Calculated properties

bare copper(111), reaction AlEt3 → C6H14Al* + H* (by C-H scission; AlEt3 = triethylaluminium) at a full inhibitor layer of aniline (bound by aniline → C6H6N* + ½ H2; 5.4 per nm²), less one molecule per cell,, 1.48 nm² cell; optB88-vdW//r2SCAN+rVV10 (remark: not checked against measurements); transition-state energy referenced to the reactants at infinite separation: 0.45 eV; reaction barrier from the adsorbed state: 1.34 eV; change in transition-state energy due to the inhibitor (inhibited − uninhibited, most favorable site on each): 0.62 eV; reaction energy from the separated reactants to the adsorbed products: 0.27 eV
bare W(110), reaction [C4H9S]* + Hf(NEtMe)4 → NEtMe* + [C4H9S]Hf(NEtMe)3 (Hf(NEtMe)4 = tetrakis(ethylmethylamido)hafnium) at a full inhibitor layer of butanethiol (bound by BuSH → C4H9S* + ½ H2; 6.1 per nm²), 1.48 nm² cell; rev-vdW-DF2//r2SCAN+rVV10 (remark: not checked against measurements; an inhibitor lifts off the surface, over an unknown barrier; from a constrained structure, not a true saddle); transition-state energy referenced to the reactants at infinite separation: 9.25 eV; reaction barrier from the adsorbed state: 9.76 eV
bare ruthenium(0001), reaction Hf(MeCp)2Me2 → C14H19Hf* + H* (by C-H scission; Hf(MeCp)2Me2 = dimethylbis(methylcyclopentadienyl)hafnium) at a full inhibitor layer of butanethiol (bound by BuSH → C4H9S* + ½ H2; 5.7 per nm²), less one molecule per cell,, 1.57 nm² cell; r2SCAN+rVV10 (remark: not checked against measurements); transition-state energy referenced to the reactants at infinite separation: 1.35 eV; reaction barrier from the adsorbed state: 2.04 eV; change in transition-state energy due to the inhibitor (inhibited − uninhibited, most favorable site on each): 4.06 eV; reaction energy from the separated reactants to the adsorbed products: 0.45 eV
TiN(100) (clean surface), reaction [C2F3O2]* + Mo(CO)6 → [C2F3O2]Mo(CO)5* + CO at a full inhibitor layer of CF3COOH (bound by CF3COOH → C2O2F3* + ½ H2; 5.6 per nm²), 1.78 nm² cell; r2SCAN+rVV10 (remark: not checked against measurements; from a constrained structure, not a true saddle); transition-state energy referenced to the reactants at infinite separation: 6.44 eV; reaction barrier from the adsorbed state: 6.79 eV
methylated amorphous SiO2 (a model of SiOCH), with 2.8 Si-CH3 and 1.4 OH per nm², reaction O-[C3H9Si]* + AlH3(NMe3) → O-AlH2(NMe3)* + [C3H9Si]H (AlH3(NMe3) = trihydrido(trimethylamine)aluminium) at a full inhibitor layer of (dimethylamino)trimethylsilane (bound by SiMe3(NMe2) + H* → SiC3H9* + C2H7N; 0.7 per nm²), 1.45 nm² cell; optB88-vdW//r2SCAN+rVV10 (remark: not checked against measurements; an unconfirmed saddle; one patch of a glass that a learned potential made; the slab may have a lower form); transition-state energy referenced to the reactants at infinite separation: 0.13 eV; reaction barrier from the adsorbed state: 0.83 eV
monoclinic HfO$_{2}$($\bar{1}$11) hydroxylated to 2.3 OH/nm² at terminal sites and 2.3 OH/nm² at bridging sites, reaction RuCp2 → Ru(C5H5)* + C5H5* (RuCp2 = bis(cyclopentadienyl)ruthenium), 1.31 nm² cell; ωB97M-V//r2SCAN+rVV10 (remark: r2SCAN+rVV10 missed its lab check on barriers); transition-state energy referenced to the reactants at infinite separation: 1.24 eV